{"formula": "cyclo[CH2CH2CH2CH2CH2](ads) → cyclo[CH2CH2CH2CH2CH](ads) + H(ads) over Al-terminated RuAl (100)", "xc": "r2SCAN+rVV10//rev-vdW-DF2", "remark": "not checked against measurements", "ΔEr (each adsorbed species calculated separately) [eV]": 0.25}
{"formula": "Zn–I bond cleavage in adsorbed ZnI on Mo(110), leaving Zn* and I*", "xc": "rev-vdW-DF2", "remark": "this method puts whole depositions too far uphill; a bond is so stretched that an adsorbate may be little more than its pieces", "ΔEr (each adsorbed species calculated separately) [eV]": -0.25}
{"formula": "reaction of adsorbed N,N'-dimethylacetamidinate with adsorbed HCOOH to give adsorbed N,N'-dimethylacetamidine and adsorbed HCOO on Ru(10-11)", "case": "HMe-amd: N,N'-dimethylacetamidine, Me-amd: N,N'-dimethylacetamidinate", "xc": "optB88-vdW//rev-vdW-DF2", "remark": "not checked against measurements", "ΔEr (each adsorbed species calculated separately) [eV]": -0.65}
{"formula": "isomerization of the cyclic adsorbate cyclo[C(C)CCHCHCH]* to ring-opened CCHCHCHCC* on Rh(111)", "xc": "rev-vdW-DF2", "remark": "not checked against measurements", "ΔEr (each adsorbed species calculated separately) [eV]": -0.41}
{"formula": "a-Al2O3", "case": "reaction Al-O + H2O → Al-OH + H-O of one molecule with one Al-O bond, one typical bond, r = 1.78 Å, θ(Al–O–Al) = 129°/136° to it, nearest neighbors of attacked Al: 5 O, of leaving O: 3 Al", "xc": "r2SCAN+rVV10", "remark": "this method missed its lab check on reaction energies; a learned potential made the glass; other bonds change too; the search is unsure in glasses with a metal; the attacked bond doesn't fully break", "energy of the product minus that of the free molecule plus the empty glass [eV]": 0.31}
{"formula": "Si(100) 2×1 with both atoms of every dimer bearing one H", "case": "etch step F2(g) → F (on a further Si) + F (on a further Si), with the surface's Si-Si parted (the first reaction of F2 near the Si-Si dimer bond of (*O)2(*SiH)SiH; O inserted in two of its back bonds), 1.18 nm² surface cell", "xc": "r2SCAN+rVV10", "remark": "not checked against measurements", "reaction energy from the separated reactants to the product [eV]": -7.01}
{"formula": "elementary step CH3CHCH* → CH3CCH* + H* at the Al/Ir-terminated (110) surface of IrAl", "xc": "rev-vdW-DF2", "remark": "not checked against measurements", "ΔEr (each adsorbed species calculated separately) [eV]": -0.60}
{"formula": "a-SiO2 with a surface OH coverage of 4.1 per nm²", "case": "reaction C4H7O2* + H* → nPrCOOH at a full inhibitor layer of butanoic acid (bound by nPrCOOH + OH* → C4H7O2* + H2O; 3.4 per nm²), 1.45 nm² supercell", "xc": "r2SCAN+rVV10", "remark": "this method missed its lab check on layers' densities and losses; one patch of a glass that a learned potential made; the slab has a lower form", "reaction energy including product desorption [eV]": 1.61}